Simulation summary

## adsorbate-free Cu(111) surface, ordered monolayer of the thiol C4H10S (R-SH → RS* + ½ H2, R = butyl), packing density 5.21 molecules/nm², 2 per supercell
r2SCAN+rVV10 on rev-vdW-DF2 geometries results
remark: not checked against measurements
work function of the bare surface: 4.95 eV

## bare Mo(110), ordered monolayer of the carboxylic acid C12H24O3 (R-COOH → RCOO* + ½ H2, R = 11-hydroxyundecyl), 3.58 molecules per nm², 1 per cell
rev-vdW-DF2 results
remark: not checked against measurements
work function of the bare surface: 4.86 eV